Within DD-PBE0 on HSE06 geometries, a gallium–magnesium defect pair (Ga_Si–Mg_Si) in 4H-SiC in P6_3mc (4H polytype, charge 0, spin 3/2, on the hexagonal site of Si and the quasi-cubic site of Si, about Cs symmetry, nucleus: Ga with 4 C at 1.99 Å, part of the defect, 1.99 Å from the atom with the most spin) is found to have an e²qQ/h for ⁶⁹Ga of 9.12 MHz and a spin-up minus spin-down electron count in the atom's Voronoi cell of 0.011 electrons.
A lithium–silicon defect pair (Li_Ga–Si_Ga) in beta-Ga2O3 (charge 0, spin 1/2, on the Ga site with 4 O at a mean 1.84 Å and the Ga site with 4 O at a mean 1.84 Å, about C1 symmetry, nucleus: Ga with 6 O at 1.93 to 2.08 Å, 2.01 Å from the atom with the most spin) was studied in PBEsol on HSE06 geometries, where its e²qQ/h for ⁶⁹Ga equals 10.8 MHz and its spin-up minus spin-down electron count in the atom's Voronoi cell equals -0.005 electrons.
Within DD-PBE0 on HSE06 geometries, an arsenic–manganese defect pair (As_N–Mn_Ga) in GaN (charge +1, spin 3/2, about Cs symmetry, nucleus: Ga with 4 N at 1.92 to 1.98 Å, 2.88 Å from the atom with the most spin) is found to have an e²qQ/h for ⁶⁹Ga of 16.6 MHz and a spin-up minus spin-down electron count in the atom's Voronoi cell of 0.004 electrons.
Ga on Al's site next to Ti on Al's site in wurtzite AlN in P63mc (charge 0, spin 1/2, about C1 symmetry, nucleus: Ga with 4 N at 1.93 to 1.96 Å, part of the defect, 3.19 Å from the atom with the most spin) was studied in r2SCAN on HSE06 geometries (remark: the sign means little, as η is near 1), where its e²qQ/h for ⁶⁹Ga equals 6.53 MHz.
W on Ga's site in InGaZnO4 in P2/m (Ga and Zn ordered in rows, charge +1, spin 1, about Cs symmetry, nucleus: Ga with 5 O at 1.86 to 2.17 Å, 3.36 Å from the atom with the most spin, mean of 2 alike) was studied in PBEsol on HSE06 geometries (remark: the sign means little, as η is near 1), where its e²qQ/h for ⁶⁹Ga equals -14.4 MHz.
Within r2SCAN on HSE06 geometries, a gallium–gallium defect pair (Ga_Ti–Ga_Ti) in rutile (TiO2) (charge -1, spin 1/2, about C2 symmetry, nucleus: Ga with 6 O at 1.93 to 2.04 Å, part of the defect, 2.04 Å from the atom with the most spin, mean of 2 alike) (remark: this charge is never the stable one) is found to have an e²qQ/h for ⁶⁹Ga of -10.3 MHz and a spin-up minus spin-down electron count in the atom's Voronoi cell of -0.007 electrons.
Within DD-PBE0 on HSE06 geometries, Ga on Si's site next to Sn on Si's site in α-quartz SiO2 in P3221 (charge 0, spin 1/2, about C1 symmetry, nucleus: Ga with 4 O at 1.75 to 1.98 Å, part of the defect, 1.98 Å from the atom with the most spin) is found to have an e²qQ/h for ⁶⁹Ga of 69.2 MHz and a spin-up minus spin-down electron count in the atom's Voronoi cell of -0.007 electrons.